amorphous indium gallium zinc oxide with an atomic ratio of In:Ga:Zn = 3:1:1, O atom (bonded to 1 In and 2 Ga at 1.86 to 2.15 Å), defect-free, quenched sample 1 | r2SCAN with semicore states (remark: such values missed their lab check; a learned potential made the glass) | quadrupole coupling C_Q of ¹⁷O 6.04 MHz
the reaction COH* → CO* + H* on Co/Si-terminated CoSi2(110) | harmonic transition-state theory on r2SCAN+rVV10//rev-vdW-DF2 (remark: the same calculation in rev-vdW-DF2 missed its lab check on barriers) | log10 of the forward rate constant in s⁻¹ (200 °C) 7.5 | log10 of the forward rate constant in s⁻¹ (300 °C) 8.5 | log10 of the forward rate constant in s⁻¹ (400 °C) 9.2 | log10 of the backward rate constant in s⁻¹ (300 °C, per site at unit coverages) -3.8
pair of neutral Li and Pd atoms in vacuum, lowest electronic state found, head-on collision, by centre-of-mass energy | scalar-relativistic PBE0 (remark: not checked against measurements) | distance of closest approach (at 1000 eV) 0.3231 Å | distance of closest approach (at 3000 eV) 0.1903 Å
amorphous-phase Ga₂O₃, Ga atom (bonded to 4 O; to 5 O without the defect; 2.38 Å from the defect) at an O vacancy (charge +2; the missing O was bonded to 3 Ga; nearest metals Ga at 2.4 Å, Ga at 2.4 Å, Ga at 3.0 Å, Ga at 3.2 Å and Ga at 3.5 Å) | DFT (r2SCAN) (remark: not checked against measurements; a learned potential made the glass; includes a lasting rearrangement of the glass; without the cell's charged background, about 0.2 eV higher per unit of positive charge; with the core hole its sign may differ) | initial-state Ga 1s binding-energy shift (relative to its element's mean in the defect-free film) 0.49 eV | initial-state Ga 1s binding-energy shift (relative to the same atom without the defect) 0.17 eV
BH₃* → BH₂* + H* on Mo(110) precovered with 8.9 Cl/nm², 1.12 nm² cell | harmonic transition-state theory on RPBE//rev-vdW-DF2 (remark: any barrier to entering the layer is left out) | log10 of the reaction probability per collision from the gas (300 °C, if the layer doesn't block it) -3.8
amorphous indium gallium zinc oxide with an atomic ratio of In:Ga:Zn = 2:1:1, O atom (bonded to 1 In, 1 Ga and 1 Zn; 3.38 Å from the defect) at an O vacancy holding one H (charge +1; as H on metal; the missing O was bonded to 3 In and 1 Zn; nearest metals Zn at 1.9 Å, In at 2.1 Å, In at 2.5 Å, In at 2.6 Å and Zn at 3.5 Å) | DFT (r2SCAN) (remark: such values missed their lab check; a learned potential made the glass) | quadrupole coupling C_Q of ¹⁷O 5.49 MHz | field-gradient asymmetry η 0.18
wurtzite GaN with Sc on 8.33% of the cation sites, stress-free, one quasi-random Ga44Sc4N48 cell, single domain | r2SCAN+rVV10 | clamped-ion piezoelectric constant e33 -0.88 C/m² | internal-strain part of the piezoelectric constant e33 1.87 C/m² | clamped-ion elastic constant C33 436 GPa
an isolated pair of neutral Ge and Rb atoms, lowest electronic state found, spin-unrestricted | scalar-relativistic CCSD(T) (remark: unlike r2SCAN's) | net number of unpaired spins (0.5 Å apart) 1 | net number of unpaired spins (0.7 Å apart) 1 | net number of unpaired spins (2.2 Å apart) 1
the gas-phase insertion HfCl4 + SiF2 → Hf(SiClF2)Cl3 | PW6B95-D3(BJ) on a saddle from the learned potential OrbMol-v2 (remark: not checked against measurements; DFT didn't confirm this saddle) | transition-state electronic energy relative to the separated reactants (singlet path, step 2 of 2) -32.7 kJ/mol
single-atom I adsorbate on the Co(0001) facet | rev-vdW-DF2 | zero-point energy change on adsorption 0.01 eV | net Bader charge on the adsorbate -0.23 e | work function change on adsorption (one adsorbate per 0.85 nm²) -0.30 eV | highest harmonic wavenumber of the adsorbate 121 cm-1
pristine NiAl(110), Cl atom (in Cl3MoO; bonded to Mo, and to Al of the surface; Cl-Mo 2.42 Å, Cl-surface Al 2.39 Å; one of 2 alike) of reacted MoOCl4 (split into Cl3MoO (on Al and Ni) and Cl (on Al and Ni)), coverage 1.08 per nm² | r2SCAN ΔSCF on r2SCAN+rVV10 geometries (remark: its lab check passed, but had no case like this; other products may be lower) | core-level Cl 2p3/2 binding energy (from the Fermi level, calibrated to one measured line) 198.93 eV
[Ta(NH₂O)(OH)₄(H₂O)] in aqueous solution, distorted pentagonal bipyramidal, singlet, ligand bound by 1 O on N and 1 amine N; ligand, in any protonation state: hydroxylamine | ωB97M-V/SMD//B3LYP-D4 with no outer waters | HOMO energy -10.208 eV | LUMO energy (may be a diffuse state) 0.728 eV | continuum solvation energy -164.0 kJ/mol | dipole moment 11.61 D
Ti:ZrO₂ in the antipolar Pbca phase, 6.25 cation% Ti, clamped to the polar phase's (111) plane at -2% biaxial strain, in its own lowest orientation, one quasi-random Zr30Ti2O64 cell | r2SCAN+rVV10 | mean Bader charge of Ti 2.36 e | mean Bader charge of Zr 2.69 e | mean Bader charge of O -1.33 e
oxygen-deficient Mg-doped rutile TiO₂ (1 Ti-site Mg and 1 O vacancy in 8 f.u.), lowest arrangement found, (110) film at -2% biaxial strain, space group Cm, the ideal rutile cell's axes a ≤ b | r2SCAN+rVV10 (remark: not checked against measurements; for one orientation of the dopants; the cell is polar, so this may be a frozen ferroelectric's response; undoped rutile TiO2 comes out much too soft; includes local shifts around the defects) | ionic polarization from formal charges 15.2 μC/cm²
O/Ir(110) (fcc Ir) at 15.1 O atoms/nm² after random deposition and annealing, mean of 2 samples, 125 Å² surface cell | r2SCAN + Boltzmann transport (remark: this method missed its lab check) | diffuseness 1 - p of electron scattering (share of drift momentum lost, 0 if specular) 0.909 | added resistivity times thickness per surface of a thick film (averaged over current directions) 6.35 μΩ cm nm | added resistivity times thickness per surface of a thick film (current along [1-10]) 5.02 μΩ cm nm | added resistivity times thickness per surface of a thick film (current along [001]) 7.67 μΩ cm nm
Ge(100)-(2×1):H,OH with one of each on every dimer and all OH along the same edge of the row, Hf atom (in C6H18HfN3; bonded to 3 N, and to O of the surface) of the adsorbed product of the step O-H* + Hf(NMe2)4 → O-Hf(NMe2)3* + HNMe2, coverage 0.78 per nm² | HSE06 ΔSCF on r2SCAN+rVV10 geometries (remark: not checked against measurements; the product may have lower forms; less sure for a transition metal in a compound) | core-level Hf 4f7/2 binding-energy shift (relative to Hf bonded to 4 N in gaseous Hf(NMe2)4) -0.30 eV